First-principles data

Ta (Im-3m), under a constant hydrostatic pressure of 4 GPa, in shear on (112) along [-1-11], other stresses relaxed, stress and strain counted from the hydrostatic state
functional: r²SCAN
remark: past the first instability in r2SCAN
change in volume when sheared to 17.5% strain: 0.8 %
change in volume when sheared to 19.3% strain: 0.9 %
change in volume when sheared to 21% strain: 1.0 %
change in volume when sheared to 22.8% strain: 1.2 %
change in volume when sheared to 24.5% strain: 1.3 %

GaN (P63mc), wurtzite structure, in tension along [10-11], other stresses relaxed
functional: r²SCAN
volume strain ε<sub>V</sub> in tension at ε = 15%: 7.4 %
volume strain ε<sub>V</sub> in tension at ε = 17.5%: 8.7 %
volume strain ε<sub>V</sub> in tension at ε = 18.8%: 9.5 %

AlN (P63mc), ordered alloy with Ga on 1 of 4 Al sites, wurtzite structure, neutral Al3GaN4 cell of symmetry P3m1, Ga fills whole (0001) planes, in tension along [0001], other stresses relaxed
functional: r²SCAN
volume strain ε<sub>V</sub> in tension at ε = 15%: 12.2 %
volume strain ε<sub>V</sub> in tension at ε = 16.2%: 13.5 %
volume strain ε<sub>V</sub> in tension at ε = 17.5%: 15.0 %

GaAs (F-43m), ordered Ge-for-Ga substitution (1 per 8 Ga sites), F-43m Ga<sub>7</sub>GeAs<sub>8</sub> cell, zero net charge, [111] tensile loading, transverse and shear stresses relaxed
functional: r²SCAN
volume strain ε<sub>V</sub> in tension at ε = 15%: 10.0 %
volume strain ε<sub>V</sub> in tension at ε = 16.7%: 11.5 %
volume strain ε<sub>V</sub> in tension at ε = 17.5%: 12.3 %
volume strain ε<sub>V</sub> in tension at ε = 18.8%: 13.5 %
volume strain ε<sub>V</sub> in tension at ε = 20%: 14.7 %